First-principles data

- Hf6 N5 (#12): r2SCAN meta-GGA unscreened plasma frequency 3.99 eV, RMS Fermi velocity 4.81 ×10⁵ m/s, ρλ 15.9 ×10⁻¹⁶ Ω m², min. plasma freq. 3.46 eV, largest principal plasma frequency 4.27 eV, resistivity–mean free path product along the best axis 14.3 ×10⁻¹⁶ Ω m²
- Sc5Mg2Rh2Pd (P4/mbm): r2SCAN meta-GGA unscreened plasma frequency 2.62 eV, RMS Fermi velocity 2.51 ×10⁵ m/s, ρλ 21.5 ×10⁻¹⁶ Ω m², min. plasma freq. 1.95 eV, largest principal plasma frequency 3.60 eV, resistivity–mean free path product along the best axis 14.9 ×10⁻¹⁶ Ω m²
- Eu1 Ru2 Si2 (#139): r2SCAN meta-GGA unscreened plasma frequency 3.06 eV, RMS Fermi velocity 3.20 ×10⁵ m/s, ρλ 19.1 ×10⁻¹⁶ Ω m², min. plasma freq. 2.99 eV, largest principal plasma frequency 3.10 eV, resistivity–mean free path product along the best axis 18.8 ×10⁻¹⁶ Ω m²
- Mn9 Sc1 W2 (#5): r2SCAN meta-GGA unscreened plasma frequency 1.47 eV, RMS Fermi velocity 1.26 ×10⁵ m/s, ρλ 31.6 ×10⁻¹⁶ Ω m², min. plasma freq. 0.87 eV, largest principal plasma frequency 2.03 eV, resistivity–mean free path product along the best axis 17.3 ×10⁻¹⁶ Ω m²
- UTe2Br (C2/m): r2SCAN+rVV10 unscreened plasma frequency 1.45 eV, RMS Fermi velocity 2.81 ×10⁵ m/s, ρλ 69.2 ×10⁻¹⁶ Ω m², min. plasma freq. 0.23 eV, largest principal plasma frequency 2.38 eV, resistivity–mean free path product along the best axis 26.0 ×10⁻¹⁶ Ω m²
- La1 Rh4 Y3 (#166): r2SCAN meta-GGA unscreened plasma frequency 3.86 eV, RMS Fermi velocity 4.43 ×10⁵ m/s, ρλ 16.3 ×10⁻¹⁶ Ω m², min. plasma freq. 3.78 eV, largest principal plasma frequency 3.90 eV, resistivity–mean free path product along the best axis 16.1 ×10⁻¹⁶ Ω m²
- Pt4Au (R-3m): r2SCAN meta-GGA unscreened plasma frequency 6.61 eV, RMS Fermi velocity 4.04 ×10⁵ m/s, ρλ 5.57 ×10⁻¹⁶ Ω m², min. plasma freq. 5.30 eV, largest principal plasma frequency 7.17 eV, resistivity–mean free path product along the best axis 4.66 ×10⁻¹⁶ Ω m²
- In1 Sr1 Zn1 (#187): r2SCAN meta-GGA unscreened plasma frequency 4.61 eV, RMS Fermi velocity 7.15 ×10⁵ m/s, ρλ 18.0 ×10⁻¹⁶ Ω m², min. plasma freq. 3.63 eV, largest principal plasma frequency 6.11 eV, resistivity–mean free path product along the best axis 10.6 ×10⁻¹⁶ Ω m²
- Ir2 Mg1 Ni1 (#12): r2SCAN meta-GGA unscreened plasma frequency 4.89 eV, RMS Fermi velocity 3.86 ×10⁵ m/s, ρλ 9.65 ×10⁻¹⁶ Ω m², min. plasma freq. 2.93 eV, largest principal plasma frequency 6.23 eV, resistivity–mean free path product along the best axis 6.55 ×10⁻¹⁶ Ω m²
- Fe5 Ir1 Ni6 (#71): r2SCAN meta-GGA unscreened plasma frequency 5.09 eV, RMS Fermi velocity 4.31 ×10⁵ m/s, ρλ 10.0 ×10⁻¹⁶ Ω m², min. plasma freq. 4.87 eV, largest principal plasma frequency 5.48 eV, resistivity–mean free path product along the best axis 8.54 ×10⁻¹⁶ Ω m²
- Cu1 Ge2 Ir1 Sr1 (#119): r2SCAN meta-GGA unscreened plasma frequency 4.92 eV, RMS Fermi velocity 6.32 ×10⁵ m/s, ρλ 13.5 ×10⁻¹⁶ Ω m², min. plasma freq. 4.76 eV, largest principal plasma frequency 4.99 eV, resistivity–mean free path product along the best axis 12.8 ×10⁻¹⁶ Ω m²
- Ba3 Br2 Sn1 (#71): r2SCAN+rVV10 unscreened plasma frequency 0.76 eV, RMS Fermi velocity 2.64 ×10⁵ m/s, ρλ 237 ×10⁻¹⁶ Ω m², min. plasma freq. 0.58 eV, largest principal plasma frequency 0.95 eV, resistivity–mean free path product along the best axis 159 ×10⁻¹⁶ Ω m²